[r2SCAN] KMo5SeS9 (P-1): magnetic moment = 0.00 Bohr magnetons per atom
[r2SCAN] Cs3Ti12N16 (R-3m): magnetic moment = 0.00 Bohr magnetons per atom
[r2SCAN] SrCa3Sn6Ge2P8 (R-3m): magnetic moment = 0.00 Bohr magnetons per atom
[r2SCAN] Ca4H5(NH)(NH2) (Cm): magnetic moment = 0.00 Bohr magnetons per atom
[r2SCAN+rVV10] HfTeSe (C2/m): magnetic moment = 0.00 Bohr magnetons per atom
[r2SCAN+rVV10] Ta8Nb8PbSe7 (P4mm): magnetic moment = 0.00 Bohr magnetons per atom
[r2SCAN] Li15MnPO7 (P1): magnetic moment = 0.00 Bohr magnetons per atom
[r2SCAN] TlNbTeO6 (Ima2): magnetic moment = 0.00 Bohr magnetons per atom
[r2SCAN+rVV10] Na2Sr5Ca4Sn3O4 (Cmmm): magnetic moment = 0.00 Bohr magnetons per atom
[r2SCAN] BaSrTh2Sc4Pt2Ge2N2 (Pmma): magnetic moment = 0.00 Bohr magnetons per atom
[r2SCAN] Co2P (P4/nmm): magnetic moment = 0.00 Bohr magnetons per atom
[r2SCAN+rVV10] MgGa2Hf2Se8 (P-3m1): magnetic moment = 0.00 Bohr magnetons per atom
[r2SCAN] Ga3O4 (P6_3mc): magnetic moment = 0.00 Bohr magnetons per atom
[r2SCAN] Pd5AlTe (P4/mmm): magnetic moment = 0.00 Bohr magnetons per atom
[r2SCAN+rVV10] α-CdSO4 (Pmn2_1): magnetic moment = 0.00 Bohr magnetons per atom
[r2SCANh] Ba16LaBi8In7O48 (Fm-3m): magnetic moment = 0.00 Bohr magnetons per atom